DFT results

| Compound | System | Functional | Remark | Result |
|---|---|---|---|---|
| La/W-codoped HfO2 in the antipolar Pbca phase, 6.25 cation% La and 3.12 cation% W | zero external stress, random alloy modelled by one Hf29La2WO64 SQS | r2SCAN+rVV10 | - | Q_Bader(La), mean 2.15 e; Q_Bader(Hf), mean 2.73 e; Q_Bader(W), mean 3.14 e; Q_Bader(O), mean -1.35 e |
| monoclinic (P21/c) ZrO2 with La on 12.5% of the cation sites and Ta on 12.5% of the cation sites | stress-free, one quasi-random Zr24La4Ta4O64 cell | r2SCAN+rVV10 | - | Q_Bader(La), mean 2.13 e; Q_Bader(Zr), mean 2.68 e; Q_Bader(Ta), mean 3.02 e; Q_Bader(O), mean -1.33 e |
| antipolar Pbca phase of HfO2 with 3.12% cation-site La and 1.56% anion-site F substitution | zero external stress, random alloy modelled by one Hf31LaO63F SQS | r2SCAN+rVV10 | - | Q_Bader(La), mean 2.16 e; Q_Bader(Hf), mean 2.73 e; Q_Bader(O), mean -1.36 e; Q_Bader(F), mean -0.81 e |
| lanthanum-doped ZrO2, monoclinic P21/c polymorph, 12.5% cation-site substitution, 3.12% of O sites vacant as compensation | zero external stress, random alloy modelled by one Zr28La4O62 SQS | r2SCAN+rVV10 | - | Q_Bader(La), mean 2.15 e; Q_Bader(Zr), mean 2.67 e; Q_Bader(O), mean -1.34 e |
| La–Ce co-doped polar o-phase Hf0.5Zr0.5O2 (Pca2_1) with La on 6.25% and Ce on 3.12% of cation sites, compensated by vacancies on 1.56% of O sites | zero external stress, random alloy modelled by one Zr15Hf14La2CeO63 SQS | r2SCAN+rVV10 | - | Q_Bader(La), mean 2.14 e; Q_Bader(Hf), mean 2.72 e; Q_Bader(Zr), mean 2.68 e; Q_Bader(Ce), mean 2.42 e; Q_Bader(O), mean -1.35 e |
| lanthanum-doped Hf0.5Zr0.5O2, monoclinic P21/c polymorph, 6.25% cation-site substitution, 1.56% of O sites vacant as compensation | in-plane cell vectors of the polar phase's (111) plane scaled by +1% biaxial strain, own orientation of lowest energy, one special quasi-random Hf15Zr15La2O63 cell | r2SCAN+rVV10 | - | Q_Bader(La), mean 2.13 e; Q_Bader(Hf), mean 2.71 e; Q_Bader(Zr), mean 2.67 e; Q_Bader(O), mean -1.35 e |
| antipolar Hf0.5Zr0.5O2 (orthorhombic, Pbca, No. 61) with cation-site occupancies of 6.25% La and 6.25% Ga and a compensating O-site vacancy fraction of 3.12% | zero external stress, random alloy modelled by one Hf14Zr14La2Ga2O62 SQS | r2SCAN+rVV10 | - | Q_Bader(La), mean 2.15 e; Q_Bader(Hf), mean 2.72 e; Q_Bader(Zr), mean 2.68 e; Q_Bader(Ga), mean 2.01 e; Q_Bader(O), mean -1.35 e |
| polar orthorhombic (Pca21) ZrO2 with La on 6.25% of the cation sites and compensating vacancies on 1.56% of the O sites | (001) film at -3% biaxial strain, one quasi-random Zr30La2O63 cell | r2SCAN+rVV10 | - | Q_Bader(La), mean 2.13 e; Q_Bader(Zr), mean 2.68 e; Q_Bader(O), mean -1.34 e |
| t-phase HfO2 (P42/nmc) with 6.25% La (cation-site basis) and 1.56% compensating O vacancies (O-site basis) | in-plane cell vectors of the polar phase's (111) plane scaled by -1% biaxial strain, own orientation of lowest energy, one special quasi-random Hf30La2O63 cell | r2SCAN+rVV10 | the tetragonal cell is distorted, and is tetragonal only on average | Q_Bader(La), mean 2.15 e; Q_Bader(Hf), mean 2.73 e; Q_Bader(O), mean -1.37 e |
| La,Ge-codoped t-ZrO2 (P42/nmc) with 12.5% La and 6.25% Ge on the cation sublattice and 3.12% of O sites vacant for charge compensation | zero external stress, random alloy modelled by one Zr26La4Ge2O62 SQS | r2SCAN+rVV10 | the tetragonal cell is distorted, and is tetragonal only on average | Q_Bader(La), mean 2.15 e; Q_Bader(Zr), mean 2.69 e; Q_Bader(Ge), mean 2.49 e; Q_Bader(O), mean -1.35 e |
| t-phase ZrO2 (P42/nmc) doped with 6.25% La (cation-site basis) and 3.12% F (anion-site basis) | zero external stress, random alloy modelled by one Zr30La2O62F2 SQS | r2SCAN+rVV10 | - | Q_Bader(La), mean 2.16 e; Q_Bader(Zr), mean 2.69 e; Q_Bader(O), mean -1.35 e; Q_Bader(F), mean -0.80 e |
| monoclinic P21/c ZrO2 co-doped with La (6.25%) and Nb (6.25%) on the cation sublattice | zero external stress, random alloy modelled by one Zr28La2Nb2O64 SQS | r2SCAN+rVV10 | - | Q_Bader(La), mean 2.14 e; Q_Bader(Zr), mean 2.68 e; Q_Bader(Nb), mean 2.87 e; Q_Bader(O), mean -1.33 e |
| antipolar orthorhombic (Pbca) HfO2 with La on 3.12% of the cation sites, Al on 3.12% of the cation sites and compensating vacancies on 1.56% of the O sites | stress-free, one quasi-random Hf30LaAlO63 cell | r2SCAN+rVV10 | - | Q_Bader(La), mean 2.12 e; Q_Bader(Hf), mean 2.73 e; Q_Bader(Al), mean 2.59 e; Q_Bader(O), mean -1.37 e |
| tetragonal (P42/nmc) ZrO2 with La on 12.5% of the cation sites and compensating vacancies on 3.12% of the O sites, with the dopants clustered on neighbouring sites | no external stress, supercell composition Zr28La4O62 | r2SCAN+rVV10 | the tetragonal cell is distorted, and is tetragonal only on average | Q_Bader(La), mean 2.14 e; Q_Bader(Zr), mean 2.69 e; Q_Bader(O), mean -1.35 e |
| La-doped antipolar orthorhombic Pbca Hf0.5Zr0.5O2 with 6.25% La on the cation sites and 1.56% charge-compensating O vacancies on the O sites | zero external stress, random alloy modelled by one Hf15Zr15La2O63 SQS | r2SCAN+rVV10 | - | Q_Bader(La), mean 2.14 e; Q_Bader(Hf), mean 2.73 e; Q_Bader(Zr), mean 2.68 e; Q_Bader(O), mean -1.36 e |
| P21/c-phase ZrO2 with 6.25% of cation sites La, 6.25% of cation sites Gd and 3.12% of O sites vacant to compensate charge | zero external stress, random alloy modelled by one Zr28La2Gd2O62 SQS | r2SCAN+rVV10 | - | Q_Bader(La), mean 2.15 e; Q_Bader(Zr), mean 2.67 e; Q_Bader(Gd), mean 2.20 e; Q_Bader(O), mean -1.35 e |
| La,W-codoped polar orthorhombic Hf0.5Zr0.5O2 (Pca2₁) with 12.5% La and 6.25% W on the cation sites | zero external stress, random alloy modelled by one Hf13Zr13La4W2O64 SQS | r2SCAN+rVV10 | - | Q_Bader(La), mean 2.16 e; Q_Bader(Hf), mean 2.73 e; Q_Bader(Zr), mean 2.68 e; Q_Bader(W), mean 3.10 e; Q_Bader(O), mean -1.33 e |
| polar Pca2₁ phase of HfO2 with 12.5 cat.% La and compensating vacancies on 3.12% of O sites | (001) film, biaxial strain ε = -2%, one quasi-random cation arrangement in a Hf28La4O62 cell | r2SCAN+rVV10 | the polar phase is strongly distorted | Q_Bader(La), mean 2.14 e; Q_Bader(Hf), mean 2.71 e; Q_Bader(O), mean -1.36 e |
| antipolar orthorhombic (Pbca) HfO2 with La on 6.25% of the cation sites and Ta on 6.25% of the cation sites | stress-free, one quasi-random Hf28La2Ta2O64 cell | r2SCAN+rVV10 | - | Q_Bader(La), mean 2.15 e; Q_Bader(Hf), mean 2.73 e; Q_Bader(Ta), mean 3.04 e; Q_Bader(O), mean -1.36 e |
| antipolar ZrO2 (orthorhombic, Pbca, No. 61) with cation-site occupancies of 6.25% La and 3.12% Ge and a compensating O-site vacancy fraction of 1.56% | zero external stress, random alloy modelled by one Zr29La2GeO63 SQS | r2SCAN+rVV10 | - | Q_Bader(La), mean 2.14 e; Q_Bader(Zr), mean 2.68 e; Q_Bader(Ge), mean 2.49 e; Q_Bader(O), mean -1.34 e |
| La,Sc-codoped t-Hf0.5Zr0.5O2 (P42/nmc) with 3.12% La and 3.12% Sc on the cation sublattice and 1.56% of O sites vacant for charge compensation | zero external stress, random alloy modelled by one Hf15Zr15LaScO63 SQS | r2SCAN+rVV10 | the tetragonal cell is distorted, and is tetragonal only on average | Q_Bader(La), mean 2.15 e; Q_Bader(Hf), mean 2.73 e; Q_Bader(Zr), mean 2.69 e; Q_Bader(Sc), mean 2.13 e; Q_Bader(O), mean -1.36 e |
| monoclinic (P21/c) HfO2 with La on 12.5% of the cation sites, Ge on 6.25% of the cation sites and compensating vacancies on 3.12% of the O sites | stress-free, one quasi-random Hf26La4Ge2O62 cell | r2SCAN+rVV10 | the monoclinic phase is strongly distorted | Q_Bader(La), mean 2.15 e; Q_Bader(Hf), mean 2.71 e; Q_Bader(Ge), mean 2.49 e; Q_Bader(O), mean -1.36 e |
| tetragonal (P42/nmc) Hf0.5Zr0.5O2 with La on 3.12% of the cation sites, Al on 3.12% of the cation sites and compensating vacancies on 1.56% of the O sites | stress-free, one quasi-random Hf15Zr15LaAlO63 cell | r2SCAN+rVV10 | the tetragonal cell is distorted, and is tetragonal only on average | Q_Bader(La), mean 2.17 e; Q_Bader(Hf), mean 2.74 e; Q_Bader(Zr), mean 2.69 e; Q_Bader(Al), mean 2.59 e; Q_Bader(O), mean -1.37 e |
| La,F-codoped polar orthorhombic Hf0.5Zr0.5O2 (Pca2₁) with La on 12.5% of cation sites and F on 6.25% of anion sites | zero external stress, random alloy modelled by one Hf14Zr14La4O60F4 SQS | r2SCAN+rVV10 | - | Q_Bader(La), mean 2.17 e; Q_Bader(Hf), mean 2.73 e; Q_Bader(Zr), mean 2.69 e; Q_Bader(O), mean -1.35 e; Q_Bader(F), mean -0.81 e |
| charge-compensated La-doped HfO2, space group Pbcn (No. 60), 12.5% cation-site doping, 3.12% of O sites vacant | zero external stress, random alloy modelled by one Hf28La4O62 SQS | r2SCAN+rVV10 | - | Q_Bader(La), mean 2.15 e; Q_Bader(Hf), mean 2.72 e; Q_Bader(O), mean -1.37 e |
| antipolar ZrO2 (orthorhombic, Pbca, No. 61) with cation-site occupancies of 3.12% La and 3.12% Ga and a compensating O-site vacancy fraction of 1.56% | zero external stress, random alloy modelled by one Zr30LaGaO63 SQS | r2SCAN+rVV10 | - | Q_Bader(La), mean 2.13 e; Q_Bader(Zr), mean 2.68 e; Q_Bader(Ga), mean 2.01 e; Q_Bader(O), mean -1.34 e |
| La-doped antipolar orthorhombic Pbca ZrO2 with 18.8% La on the cation sites and 4.69% charge-compensating O vacancies on the O sites | zero external stress, random alloy modelled by one Zr26La6O61 SQS | r2SCAN+rVV10 | - | Q_Bader(La), mean 2.15 e; Q_Bader(Zr), mean 2.67 e; Q_Bader(O), mean -1.35 e |
| antipolar orthorhombic (Pbca) ZrO2 with La on 3.12% of the cation sites, Al on 3.12% of the cation sites and compensating vacancies on 1.56% of the O sites | stress-free, one quasi-random Zr30LaAlO63 cell | r2SCAN+rVV10 | - | Q_Bader(La), mean 2.13 e; Q_Bader(Zr), mean 2.68 e; Q_Bader(Al), mean 2.59 e; Q_Bader(O), mean -1.35 e |
| monoclinic ZrO2 of space group P21/c doped with La at a 3.12% cation-site fraction and F at a 1.56% anion-site fraction | zero external stress, random alloy modelled by one Zr31LaO63F SQS | r2SCAN+rVV10 | - | Q_Bader(La), mean 2.16 e; Q_Bader(Zr), mean 2.68 e; Q_Bader(O), mean -1.34 e; Q_Bader(F), mean -0.81 e |
| polar orthorhombic (Pca21) Hf0.5Zr0.5O2 with La on 12.5% of the cation sites and Ta on 12.5% of the cation sites | stress-free, one quasi-random Hf12Zr12La4Ta4O64 cell | r2SCAN+rVV10 | the polar phase is strongly distorted | Q_Bader(La), mean 2.15 e; Q_Bader(Hf), mean 2.73 e; Q_Bader(Zr), mean 2.69 e; Q_Bader(Ta), mean 3.01 e; Q_Bader(O), mean -1.34 e |
| La–Al co-doped polar o-phase Hf0.5Zr0.5O2 (Pca2_1) with La on 6.25% and Al on 6.25% of cation sites, compensated by vacancies on 3.12% of O sites | zero external stress, random alloy modelled by one Hf14Zr14La2Al2O62 SQS | r2SCAN+rVV10 | the polar phase is strongly distorted | Q_Bader(La), mean 2.15 e; Q_Bader(Hf), mean 2.72 e; Q_Bader(Zr), mean 2.68 e; Q_Bader(Al), mean 2.59 e; Q_Bader(O), mean -1.37 e |